Compound & System & Theory & Remark & Result \\
\hline
WS$_{2}$ (2H polytype, P63/mmc) containing 3.7×10²⁰ Sb atoms per cm³ on 1% of its S lattice sites & bulk layered structure, periodically repeated neutral impurities, r2SCAN+rVV10 lattice of the pure host, spin-orbit coupling not included & TASK on r2SCAN+rVV10 geometries & the same calculation in HSE06 missed its lab check & optical effective mass (undoped host with as many holes in rigid bands) 0.686 m_e; unscreened plasma energy (undoped host with as many holes in rigid bands) 0.860 eV \\
WS$_{2}$ (2H polytype, P63/mmc) containing 7.7×10²⁰ Cl atoms per cm³ on 2.08% of its S lattice sites & bulk, neutral dopants in a periodic supercell, pristine r2SCAN+rVV10 lattice constants, 3m site symmetry, SOC neglected & r2SCAN on r2SCAN+rVV10 geometries & the same calculation in HSE06 missed its lab check; another form is close in energy, and other methods may prefer it; the sampled k-points may miss some valleys & optical effective mass (undoped host with as many electrons in jellium) 0.621 m_e; unscreened plasma energy (undoped host with as many electrons in jellium) 1.30 eV \\
F-43m BAs host with sulfur incorporated at 1.56% of the arsenic lattice positions (5.7×10²⁰ cm⁻³) & regularly spaced neutral dopants, constrained to the pristine r2SCAN cell, no SO coupling & LAK on r2SCAN geometries & the same calculation in HSE06 missed its lab check & optical effective mass (undoped host with as many electrons in rigid bands) 0.335 m_e; unscreened plasma energy (undoped host with as many electrons in rigid bands) 1.53 eV \\
MoSe$_{2}$ (2H polytype, P63/mmc) containing 6.7×10²⁰ Sb atoms per cm³ on 2.08% of its Se lattice sites & bulk layered structure, periodically repeated neutral impurities, r2SCAN+rVV10 lattice of the pure host, spin-orbit coupling not included & TASK on r2SCAN+rVV10 geometries & the same calculation in HSE06 missed its lab check & optical effective mass (undoped host with as many holes in rigid bands) 0.949 m_e; unscreened plasma energy (undoped host with as many holes in rigid bands) 0.989 eV \\